Calculated properties

HSE06 predicts that the (Au_Si + Te_Si) complex in Si (charge +1, spin 1, about C3v symmetry, nucleus: Si with 4 Si at 2.34 to 2.36 Å, 5.79 Å from the atom with the most spin, mean of 3 alike) (remark: the ground state is unsure; the isotropic part lacks core polarization) has a ²⁹Si HFC A_xx (principal value of smallest magnitude) of -4.26 MHz, a middle principal silicon-29 HFC value by magnitude of -4.40 MHz and a ²⁹Si principal hyperfine coupling constant of largest magnitude of -8.80 MHz.
rev-vdW-DF2 predicts that single-layer ZrSe2 capped with an oppositely oriented CdCl2 monolayer in the AbC BaC arrangement (sites lettered from the bottom, anions in capitals, strained to a common lattice) (remark: not checked against measurements) has a valence-band maximum (VBM) vs. vacuum above the slab of -5.765 eV and an energy of the conduction band bottom with the top-side vacuum level set to zero of -5.291 eV.